Calculated properties

gas-phase dissociative electron attachment e⁻ + ZnEtCl → ZnEt⁻ + Cl by CCSD(T)//ωB97X-D3(BJ) (remark: not checked against measurements) => thermochemical threshold energy at 0 K 3.88 eV
the aqueous cleavage of the Si-Si bond of SiH(SiH3)2-SiH3 (a cluster model of silicon) by F⁻, 3 further explicit waters, etchant at 1 mol/L, direct path with no adduct by LC-ωPBE-D3(BJ)/SMD//B3LYP-D4 (remark: this method missed its lab check; the change with temperature is unreliable) => log10 of the Eyring rate per bond in s⁻¹ (80 °C, 1 mol/L of etchant) -8.9
a single Pt adatom on Si(111), with one CH3 on each top Si atom, including any reaction with the surface by DFT (PBEsol) (remark: the same calculation in r2SCAN+rVV10 missed its lab check; includes a reaction with the surface; the program warned about an electronic state) => binding energy against the free atom (positive if bound) 4.56 eV
gas-phase dissociation MgCl(OMe) → MgCl + OCH3 by ωB97M-V//ωB97X-D3(BJ) (remark: not checked against measurements) => bond dissociation energy at 0 K 4.03 eV
the gas-phase reaction In(NEt2)3 → In(NEt2)2 + NEt2 by ωB97M(2)//PBE0-D3(BJ) (remark: not checked against measurements) => bond dissociation enthalpy at 298 K 240.2 kJ/mol
InGaZnO$_4$ with an amorphous structure, In atom (neighbours O at 2.06, 2.07, 2.17 and 2.21 Å; nearest metal In at 2.93 Å; 1.86 Å from the defect) with the most spin in its sphere at an O vacancy (charge +1; the missing O was bonded to 2 In and 1 Zn; nearest metals In at 1.9 Å, In at 1.9 Å, Zn at 2.9 Å, Zn at 3.4 Å and Ga at 3.6 Å) by HSE06 on r2SCAN geometries (remark: not checked against measurements; a learned potential made the glass; this method's Ga and In couplings were 30 to 70% too small in two measured radicals; the isotropic part lacks core polarization; this form is never the stable one in HSE06) => isotropic ¹¹⁵In hyperfine coupling 2381 MHz, principal ¹¹⁵In hyperfine value (smallest in size) 2289 MHz, principal ¹¹⁵In hyperfine value (middle in size) 2293 MHz, principal ¹¹⁵In hyperfine value (largest in size) 2563 MHz
the gas-phase dissociative ionization e⁻ + ReOF3 → ReF3⁺ + O + 2 e⁻ by PBE0-D3(BJ)//ωB97X-D3(BJ) (remark: not checked against measurements) => thermochemical threshold energy at 0 K 14.96 eV
aqueous oxidation of the Si-Si bond of Si(SiH3)(OH)2-SiH3 (a cluster model of silicon) by H2O2 with H3O⁺, +3 explicit H2O, [preassociated etchant] = 1 M, stepwise oxidation by PBE0-D3(BJ)/SMD//B3LYP-D4 (remark: this method missed its lab check; the change with temperature is unreliable) => log10 of the Eyring rate per bond in s⁻¹ (80 °C, 1 mol/L of preassociated etchant) -0.3
β-trisilicon tetranitride, C interstitial (C$_{i}$), spin-polarized, total moment 1 μB at charge state +1 and 2 μB at charge state 0, not the lowest-energy structure but a metastable one at charge state +1 by HSE06 hybrid DFT (remark: one vibration describes it poorly; from an extrapolated curve; such values missed their lab check) => Huang Rhys factor (charge +1, from the geometry of charge 0) 17
Σ51 (551)[1-10] symmetric tilt grain boundary in fluorite NiSi2 by DFT (PBEsol) (remark: not checked against measurements) => grain boundary energy 0.731 J/m²
a shorted capacitor of tetragonal (P4mm) BaTiO3 (001) between TiC(001) electrodes, 16 cation planes thick, ending in TiO2 below and BaO above, rock-salt TiC strained to fit the film, abrupt single-domain model, polarized away from the top interface by HSE06 band edges on the r2SCAN+rVV10 line-up (remark: this method missed its lab check; the electrode is strained by up to 8.2%; sensitive to the k-mesh; carriers spilled into the film in r2SCAN+rVV10, so barriers and fields reflect a pinned band edge, not the interface) => electron barrier (interface that the polarization points away from) 0.24 eV, electron barrier (interface that the polarization points toward) 0.26 eV, hole barrier (interface that the polarization points away from) 3.09 eV, hole barrier (interface that the polarization points toward) 3.07 eV
amorphous SiO$_2$ with a surface Si-CH$_3$ density of 4.1 nm⁻², surface C atom (bonded to 3 H; 1.0 Å below the adsorbate-free surface's top heavy atom) beside reacted OH (bonded to the surface, from which CH3 came loose), coverage = 0.69/nm2 by r2SCAN on r2SCAN+rVV10 geometries (remark: one small patch, and a learned potential made the glass; other products may be lower; less sure, as electrons probably drifted into a level that the hole pulls down) => Bader charge of C (with the core hole, counting its charge) -0.77 e, local spin moment of C (with the core hole) 0.66 μB
SiH on Br-precovered Mo(110) (6.2 Br/nm²), slab area 1.12 × 10⁻¹⁴ cm² per cell by optB88-vdW//rev-vdW-DF2 (remark: the same calculation in rev-vdW-DF2 missed its lab check on clean surfaces) => formation energy (against SiH4(g) and H2(g)) -0.93 eV, change in adsorption energy from the clean surface (positive if weaker) 0.46 eV
orthorhombic Hf$_{0.5}$Zr$_{0.5}$O$_2$(100)/amorphous SiO$_2$ stack, Si atom (bonded to 4 O at 1.58 to 1.67 Å; 1.5 Å from the defect's centre; 0.4 Å into the amorphous SiO2 from the interface) at an O vacancy (charge +2; 0.3 Å into the orthorhombic Hf0.5Zr0.5O2 from the interface) in a stack by r2SCAN ΔSCF on HSE06 geometries (remark: atoms' shifts narrowly missed their lab check; one small model of the interface; the alloy is an ordered stand-in; includes a wider rearrangement of the stack; atoms move off their sites; the defect has rebonded away from its first site; the frozen core made Si's shifts 12% too large in test molecules) => core-level Si 2p binding-energy shift (relative to the mean line inside the amorphous SiO2 without the defect) 0.01 eV
gallium(III) nitride (GaN), P at the N position complexed with the H interstitial (P$_{N}$–H$_{i}$), charge +1, Cs symmetry, local vibrational mode: the 5th highest of 6 found about its light atoms, mostly of atoms other than the defect's H, in a phonon gap by r2SCAN meta-GGA (remark: the structure may be metastable in r2SCAN) => share of the mode's kinetic energy (on an N 1.02 Å from the defect's H) 0.43, share of the mode's kinetic energy (on a nearby P) 0.30, share of the mode's kinetic energy (on a nearby Ga, the higher in share of 2 such) 0.06, share of the mode's kinetic energy (on the defect's H) 0.03, share of the mode's kinetic energy (on a Ga 1.88 Å from the defect's H) 0.03, share of the mode's kinetic energy (on a nearby Ga, the lower in share of 2 such) 0.02
CsCl-type MgAu by r2SCAN + spin-orbit coupling (remark: not checked against measurements) => Fermi surface area summed over both spins 34.1 Å⁻², mean Fermi velocity 14.1 ×10⁵ m/s, density of states at the Fermi level 0.270 states/(eV atom)